Simulation summary

interstitial O in a non-crystalline In-Ga-Zn mixed oxide (In:Ga:Zn = 4:2:3 by moles of metal), Fermi level at the conduction band edge, relative to ½O2
functional: HISS
remark: a learned potential made the glass; not checked against measurements, and a related check on crystals missed
root-mean-square deviation of the formation energy from its site average, charge 0: 0.23 eV
root-mean-square deviation of the formation energy from its site average, charge -2: 0.59 eV

V_O filled by one H in low-density amorphous InGaZnO4 (mass density 5.53 g/cm³), EF − E_CBM = 0, vs. ½O2 and ½H2
functional: HISS
remark: a learned potential made the glass; not checked against measurements; some of its traps are shallow in r2SCAN, and may ionise in a larger cell
root-mean-square deviation of the formation energy from its site average, charge -1: 0.57 eV

amorphous In2O3 containing an O_i defect, Fermi level at the conduction band edge, relative to ½O2
functional: r2SCAN meta-GGA
remark: a learned potential made the glass; not checked against measurements, and a related check on crystals missed
root-mean-square deviation of the formation energy from its site average, charge 0: 0.27 eV
root-mean-square deviation of the formation energy from its site average, charge -2: 0.47 eV

interstitial O in amorphous Ga-Zn oxide (Ga:Zn = 1:5), Fermi level at the conduction band minimum, against ½O2
functional: HISS
remark: a learned potential made the glass; not checked against measurements, and a related check on crystals missed
root-mean-square deviation of the formation energy from its site average, charge 0: 0.15 eV
root-mean-square deviation of the formation energy from its site average, charge -2: 0.22 eV

H interstitial in an amorphous In-Ga mixed oxide (In:Ga = 1:2 by moles of metal), Fermi level at the conduction band edge, relative to ½H2
functional: HISS
remark: a learned potential made the glass; not checked against measurements
root-mean-square deviation of the formation energy from its site average, charge +1: 0.33 eV
standard deviation σ of the site-resolved formation energies at charge -1 (hydridic H only at charge -1): 0.31 eV

fluorine substituting for oxygen in amorphous indium gallium oxide with In:Ga = 1:1, EF − E_CBM = 0, vs. ½F2 and ½O2
functional: HSE06 (relaxed in HSE06)
remark: a learned potential made the glass; not checked against measurements; some sites trap no further electrons
root-mean-square deviation of the formation energy from its site average, charge +1: 0.26 eV

fluorine-on-oxygen substitutional defect in amorphous indium-gallium-zinc oxide (In:Ga:Zn molar ratio of 4:1:1), EF − E_CBM = 0, vs. ½F2 and ½O2
functional: HSE06 (relaxed in HSE06)
remark: a learned potential made the glass; not checked against measurements; some sites trap no further electrons
root-mean-square deviation of the formation energy from its site average, charge +1: 0.29 eV

interstitial Cl in a non-crystalline In-Ga-Zn mixed oxide (In:Ga:Zn = 3:1:1 by moles of metal), Fermi level at the conduction band edge, relative to ½Cl2
functional: HSE06 (relaxed in HSE06)
remark: a learned potential made the glass; not checked against measurements
root-mean-square deviation of the formation energy from its site average, charge -1: 0.34 eV

interstitial F in a non-crystalline In-Ga-Zn mixed oxide (In:Ga:Zn = 5:1:3 by moles of metal), Fermi level at the conduction band edge, relative to ½F2
functional: r2SCAN meta-GGA
remark: a learned potential made the glass; not checked against measurements
root-mean-square deviation of the formation energy from its site average, charge -1: 0.30 eV

H_O in a-InZnO (In:Zn = 1:3), EF − E_CBM = 0, vs. ½O2 and ½H2
functional: r2SCAN meta-GGA
remark: a learned potential made the glass; not checked against measurements; some of its traps are shallow in r2SCAN, and may ionise in a larger cell
root-mean-square deviation of the formation energy from its site average, charge -1: 0.40 eV

fluorine-on-oxygen substitutional defect in amorphous indium-gallium-zinc oxide (In:Ga:Zn molar ratio of 10:1:1), EF − E_CBM = 0, vs. ½F2 and ½O2
functional: HSE06 (relaxed in HSE06)
remark: a learned potential made the glass; not checked against measurements; some sites trap no further electrons
root-mean-square deviation of the formation energy from its site average, charge +1: 0.25 eV

nitrogen substituting for oxygen in amorphous indium zinc oxide with In:Zn = 1:1, EF − E_CBM = 0, vs. ½N2 and ½O2
functional: HSE06 hybrid DFT
remark: a learned potential made the glass; not checked against measurements, and a related check on crystals missed; a single hole may be bound too weakly
root-mean-square deviation of the formation energy from its site average, charge 0: 0.26 eV

substitutional N at the O site in amorphous Ga2O3, EF − E_CBM = 0, vs. ½N2 and ½O2
functional: DD-PBE0
remark: a learned potential made the glass; not checked against measurements, and a related check on crystals missed
root-mean-square deviation of the formation energy from its site average, charge +1: 0.41 eV
root-mean-square deviation of the formation energy from its site average, charge -1: 0.30 eV

one H substituting for O in amorphous In-Ga-Zn oxide (In:Ga:Zn = 2:1:1), EF − E_CBM = 0, vs. ½O2 and ½H2
functional: HSE06 (relaxed in HSE06)
remark: a learned potential made the glass; not checked against measurements
root-mean-square deviation of the formation energy from its site average, charge +1: 0.38 eV

O-vacancy defect in a-In-Ga-Zn-O of metal composition In:Ga:Zn = 5:1:6 (atomic), Fermi level at the conduction band edge, relative to ½O2
functional: HSE06 (relaxed in HSE06)
remark: a learned potential made the glass; not checked against measurements; some of its traps are shallow in r2SCAN, and may ionise in a larger cell
root-mean-square deviation of the formation energy from its site average, charge 0: 0.42 eV

an O vacancy in amorphous In-Ga-Zn oxide (In:Ga:Zn = 1:3:6), Fermi level at the conduction band minimum, against ½O2
functional: HSE06 (relaxed in HSE06)
remark: a learned potential made the glass; not checked against measurements
root-mean-square deviation of the formation energy from its site average, charge +2: 0.68 eV

an O vacancy holding two H in amorphous In-Ga-Zn oxide (In:Ga:Zn = 2:1:2), Fermi level at the conduction band minimum, against ½O2 and ½H2
functional: HSE06 hybrid DFT
remark: a learned potential made the glass; not checked against measurements
root-mean-square deviation of the formation energy from its site average, charge +2: 0.44 eV
root-mean-square deviation of the formation energy from its site average, charge 0: 0.33 eV

interstitial Cl in amorphous In-Ga-Zn oxide (In:Ga:Zn = 1:1:4), Fermi level at the conduction band minimum, against ½Cl2
functional: HSE06 hybrid DFT
remark: a learned potential made the glass; not checked against measurements
root-mean-square deviation of the formation energy from its site average, charge -1: 0.29 eV

H interstitial in an amorphous In-Ga mixed oxide (In:Ga = 2:1 by moles of metal), Fermi level at the conduction band edge, relative to ½H2
functional: HSE06 hybrid DFT
remark: a learned potential made the glass; not checked against measurements; some of its traps are shallow in r2SCAN, and may ionise in a larger cell
root-mean-square deviation of the formation energy from its site average, charge -1: 0.41 eV

interstitial H in a non-crystalline In-Ga-Zn mixed oxide (In:Ga:Zn = 2:3:1 by moles of metal), Fermi level at the conduction band edge, relative to ½H2
functional: r2SCAN meta-GGA
remark: a learned potential made the glass; not checked against measurements; some of its traps are shallow in r2SCAN, and may ionise in a larger cell
root-mean-square deviation of the formation energy from its site average, charge -1: 0.44 eV

interstitial H in amorphous In-Zn oxide (In:Zn = 1:2), Fermi level at the conduction band minimum, against ½H2
functional: r2SCAN meta-GGA
remark: a learned potential made the glass; not checked against measurements; some of its traps are shallow in r2SCAN, and may ionise in a larger cell
root-mean-square deviation of the formation energy from its site average, charge -1: 0.41 eV
standard deviation σ of the site-resolved formation energies at charge -1 (hydridic H only at charge -1): 0.36 eV